Computed values

Crystal	Space group	System	lab value	Functional	Remark	Net magnetic moment [μB per atom]
Al2Fe3Mn	#164	-	-	GGA-PBEsol	doubtful	0.21
Sn6Ru5Co	#12	-	-	HSE06 hybrid DFT	doubtful: the run may have ended in a false, metastable or unconverged electronic or spin state	0.41
Au2NiPd3	#123	-	-	vdW-DF-cx	-	0.22
NiMnCl6	#162	-	-	GGA-PBEsol	-	0.62
In2Pu	#65	biaxially strained by +1.5% in the (100) plane	-	GGA-PBEsol	not the ground state	0.00
Mg6FeGe2	#189	-	-	r2SCAN meta-GGA	doubtful: the run may have ended in a false, metastable or unconverged electronic or spin state	0.21
Ni4AgPt3	#10	-	-	TASK	-	0.49
cubic Laves phase YCo2	Fd-3m	-	YCo2 (amorphous): saturation moment per atom 1.07 μB (per Co atom, extrapolated to 0 K)	DFT-LDA	-	0.00
Eu3Si6N4O9	#143	-	-	PBE+U	-	0.95
Co5Ni4	I4/mmm	+2.25% shear strain between [001] and [110]	-	r2SCAN meta-GGA	-	1.29
PdCoFe10	#12	ε_[010] = +2%, uniaxial	-	r2SCAN meta-GGA	-	2.49
GeCu2O4	#15	biaxially strained by -0.5% in the (110) plane	-	HSE06 hybrid DFT	-	0.00
CrLaCl2F4	#139	FM state	-	r²SCAN+rVV10	-	0.38
Co4AlB	I422	spins parallel	-	PBEsol+SOC	-	0.61
Sc3Hf3MnTeSe	P-6	spins alternating (10-10) planes	-	HSE06 hybrid DFT	-	0.00
Al8PtHgGd2Ge4	#12	-	-	GGA-PBEsol	-	0.87